First-principles data

KAcTiO4 (P4/nmm) | r2SCAN + SOC | VB spin splitting 0.00 meV | valence-band spin-splitting coefficient α 0.00 eV Å | spin splitting of the conduction band 0.00 meV | spin-splitting strength α in the conduction band 0.00 eV Å
K3ScSb2Se6 (C2/m) | r2SCAN + SOC | VB spin splitting 0.00 meV | valence-band spin-splitting coefficient α 0.00 eV Å | spin splitting of the conduction band 0.00 meV | spin-splitting strength α in the conduction band 0.00 eV Å
RbNaSnF6 (Pbcn) | r2SCAN + SOC | VB spin splitting 0.00 meV | valence-band spin-splitting coefficient α 0.00 eV Å | spin splitting of the conduction band 0.00 meV | spin-splitting strength α in the conduction band 0.00 eV Å
BaNb3O7N (Cm) | r2SCAN + SOC | VB spin splitting 0.00 meV | spin splitting of the conduction band 0.00 meV | spin-splitting strength α in the conduction band 0.05 eV Å